First-principles data

[TPSS] MgAuB4 (space group P6/mmm), 2/2 superlattice: density of electronic states g(E) within roughly 0.4 eV on either side of the Fermi level = 0.266 states/eV per atom
[HSE06] CsTbS2 (space group R-3m): theoretical E_gap = 2.9 eV
[PET-MAD-S 1.6 (machine-learned potential)] Zr2WSi2 (space group P4/mbm): V/N = 17 A^3/atom
[r²SCAN] AgCuAuI2Br2 (space group P-4), 2/2 superlattice: calculated density = 6.067 g/cm3, average nearest-neighbor distance = 2.555 angstrom, length of lattice vector a = 6.171 angstrom, c lattice constant = 11.24 angstrom, mean separation ⟨d⟩ between iodine and its 3 closest neighbors = 2.689 angstrom, mean separation ⟨d⟩ between bromine and its 3 closest neighbors = 2.628 angstrom
[BEEF-vdW] ZrNb2N (space group P4/nmm): theoretical E_gap = 0.0 eV
[GGA-PBEsol] LiPdAu (space group P-4m2), 2 + 2 superlattice: theoretical E_gap = 0.0 eV
[r2SCAN+rVV10] ordered Cd0.5Hg0.5S (space group R-3m): density of electronic states g(E) within roughly 0.4 eV on either side of the Fermi level = 0.319 states/eV per atom
[GGA-PBEsol] CdTiAlGa (space group Pmm2), 2/2 superlattice: bulk modulus B_0 = 106 GPa